DFT results

With r²SCAN, we obtain for La3Ge6N11 (space group No. 100) an energy above the ground-state hull of 0.0 meV/atom, a cohesive energy of 5.09 eV/atom and a density of 5.89 g cm⁻³.